When iridium at the magnesium position ($\mathrm{Ir_{Mg}}$) in ZnMgO$_{2}$ (No. 26) (ordered alloy) is calculated with DD-RSH-CAM, the distance from the Ir atom to its nearest neighbour, O (charge 0) is 2.13 Å, the displacement of the Ir atom from the lattice site (charge 0) is 0.04 Å, the distance from the Ir atom to its nearest neighbour, O (charge -1) is 1.99 Å and the displacement of the Ir atom from the lattice site (charge -1) is 0.62 Å.
When gaseous BH2(vinyl) (name: vinylborane) is calculated with binary-encounter-Bethe (BEB) theory on Hartree-Fock orbitals with an ωB97M-V threshold (remark: this method missed its lab check), the peak total electron-impact ionization cross section is 7.27 Å².
We ran DD-r2SCAN on chromium at the boron position ($\mathrm{Cr_{B}}$) in cubic BAs (ground-state configuration in each charge state) (remark: not checked against measurements) and found that its lowest principal value of the elastic dipole (positive if it expands the crystal) (charge -1, Fermi level at the valence band top) is 7.7 eV, its middle principal value of the elastic dipole (positive if it expands the crystal) (charge -1, Fermi level at the valence band top) is 19.1 eV and its highest principal value of the elastic dipole (positive if it expands the crystal) (charge -1, Fermi level at the valence band top) is 19.1 eV.
We ran r2SCAN+rVV10 on the ligand transfer F* + Al(CH3)3 → CH3* + AlF(CH3)2, which hands CH3 to a top Al atom (originally bonded to 2 O and 2 F; already with 1 CH3 in place of as many F) on fluorinated α-Al$_{2}$O$_{3}$ (0001) surface with an F coverage of 10.2 nm⁻² (1.37 nm^2 surface supercell) (remark: this method missed its lab check on barriers; a higher saddle may lie on the way; a lower path may exist; the saddle may be that of another motion; the starting surface has a lower form) and found that its activation barrier (from the adsorbed state) is 0.83 eV and its transition-state energy (relative to the separated reactants) is -0.57 eV.